- tetragonal Sr$_{5}$MgIn$_{4}$ (space group P4/mmm, No. 123): HSE06 calculated E$_{gap}$ 0.00 eV
- orthorhombic Sr$_{2}$LaF$_{8}$ (space group Immm, No. 71), (001) surface, 18.2 Å thick: r2SCAN+SOC calculated E$_{gap}$ 0.00 eV
- monoclinic Mn$_{2}$PdPtTe$_{8}$ (space group C2/m, No. 12): BEEF-vdW net magnetic moment μ 0.42 μ_B/atom
- RhAl6Ge2 (space group P-62m), (10-10) surface, 11.6 Å film: r2SCAN density of states N(E) averaged over approximately E$_{F}$ ± 0.2 eV 0.285 states/eV per atom
- orthorhombic BaScAuSe$_{3}$ (space group Cmcm, No. 63): DD-RSH-CAM+SOC calculated max. energy gap near E$_{F}$ 1.763 eV, calculated E$_{gap}$ (HOMO-LUMO) 1.763 eV
- orthorhombic Cd$_{2}$Zn$_{2}$S$_{3}$Se (space group Fmm2, No. 42): MS0 (remark: doubtful: it includes the strain energy of another functional's geometry) ΔE$_{f}$ -0.70 eV per atom
- orthorhombic dicalcium stannate (space group Pbam, No. 55), vanadium incorporated on the tin sublattice, site fraction 1/4: HSE06 substitutional energy -2.59 eV
- trigonal MgHgZnS$_{3}$ (space group P3m1, No. 156), neutral interstitial magnesium, relative to the pure elements, supercell of 48 atoms: PBEsol ΔE$_{f}$ 0.11 eV
- Sc4As3S (space group Cmmm): optB88-vdW density of states N(E) averaged over approximately E$_{F}$ ± 0.4 eV 0.274 states/eV per atom
- cubic Y$_{3}$NpSb$_{4}$ (space group Pm-3m, No. 221): PBEsol calculated density 7.188 g/cm³, mean nearest-neighbour distance 3.058 Å, lattice parameter along the a axis 6.117 Å, average distance from Np to its 6 nearest neighbors 3.058 Å, average distance from Y to its 6 nearest neighbors 3.058 Å
- diamond cubic Si (space group Fd-3m): GW (G0W0 from HSE06) calculated max. energy gap near E$_{F}$ 1.158 eV, calculated E$_{gap}$ (HOMO-LUMO) 1.158 eV; vs experimental value: band gap = 1.11 eV (diamond, 298 K)
- CoAg2Al2 (space group Fmmm): PBEsol mean atomic volume 15.1 Å³/atom
- cubic ZrCoNiSn (space group F-43m, No. 216): MACE-MPA-0 (machine-learned potential) mean atomic volume 15.5 Å³/atom
- monoclinic LaAs$_{5}$ (space group P2$_{1}$/m, No. 11), neutral arsenic vacancy (3-fold site), As-rich case, periodic cell with 36 atoms: HSE06 (remark: doubtful: it includes the strain energy of another functional's geometry) ΔE$_{f}$ 0.67 eV
- Fe2Pt (space group I41/amd), (001) surface, 16.9 Å film: EV93 density of states N(E) averaged over approximately E$_{F}$ ± 0.2 eV 0.845 states/eV per atom, largest atomic spin magnetic moment 2.987 μ_B
- tetragonal VPd$_{2}$Cu (space group P4/mmm, No. 123), (110) surface, 7.7 Å thick: LDA density of states N(E) averaged over approximately E$_{F}$ ± 0.2 eV 0.903 states/eV per atom
- Cd2SnZn2Te5 (space group Cm): r2SCAN+D3(BJ) calculated max. energy gap near E$_{F}$ 1.159 eV, calculated E$_{gap}$ (HOMO-LUMO) 1.159 eV
- monoclinic Y$_{2}$PbTe$_{4}$ (space group C2/m, No. 12), (001) surface, 13.6 Å thick: HSE12+SOC calculated E$_{gap}$ 0.89 eV
- monoclinic In$_{4}$HgTe$_{3}$ (space group P2/c, No. 13): HISS calculated E$_{gap}$ 0.00 eV
- CuIn2Bi2 (space group C2/c), Cd substituting for In, 1 in 12: r2SCAN density of states N(E) averaged over approximately E$_{F}$ ± 0.4 eV 0.388 states/eV per atom
- rhombohedral Na$_{2}$LaO$_{6}$I (space group R-3, No. 148), chlorine incorporated on the oxygen sublattice, site fraction 1/18: mBEEF total magnetization of the cell 1.002 μ_B, largest atomic spin magnetic moment 0.194 μ_B
- tetragonal SrZnCl$_{4}$ (space group I4$_{1}$/a, No. 88), (001) surface, 14.3 Å thick: PBEsol calculated E$_{gap}$ 4.45 eV
- monoclinic Sn$_{5}$Ge$_{4}$Si (space group Cm, No. 8), neutral silicon on the tin site (site 4 of 5), 30-atom simulation cell: PBEsol density of states N(E) averaged over approximately E$_{F}$ ± 0.4 eV 0.100 states/eV per atom
- tetragonal Y$_{2}$Ni$_{4}$Ga$_{3}$Si (space group P-4m2, No. 115), neutral yttrium vacancy, relative to the pure elements, supercell of 30 atoms: r2SCAN ΔE$_{f}$ 4.49 eV
- baddeleyite-type TaNO: HSE12 calculated E$_{gap}$ 3.50 eV; vs experimental value: band gap = 2.5 eV
- tetragonal YZrBi (space group P4/nmm, No. 129): PBEsol ΔE$_{f}$ -0.65 eV per atom
- rhombohedral SrPd$_{2}$In (space group R-3m, No. 166), neutral interstitial strontium, 32-atom simulation cell: BEEF-vdW density of states N(E) averaged over approximately E$_{F}$ ± 0.4 eV 0.479 states/eV per atom
- Sr2Bi2O2Te3 (space group C2/m): PBEsol (remark: doubtful) hole effective mass m$_{h}$* harmonically averaged over directions 0.384 m₀
- monoclinic Ga$_{2}$SSe$_{2}$ (space group Cm, No. 8): PBEsol transverse wave speed c$_{T}$ in a polycrystalline solid 2.123 km/s, Debye temperature Θ$_{D}$ from the average sound velocity 244.8 K
- orthorhombic ZrPdSb (space group Pnma, No. 62), (001) surface, 15.8 Å thick: PBEsol WF 3.78 eV
- SrMoNiP2 (space group I-4m2), (100) surface, 3.9 Å film: PBEsol+SOC density of states N(E) averaged over approximately E$_{F}$ ± 0.2 eV 0.497 states/eV per atom, maximum absolute m$_{orb}$ over all atomic sites 0.016 μ_B
- hexagonal TiNb$_{2}$C (space group P6$_{3}$/mmc, No. 194): SevenNet-0 (machine-learned potential) (remark: without LO-TO splitting) highest phonon wavenumber at q = 0 (without LO–TO splitting) 602 cm⁻¹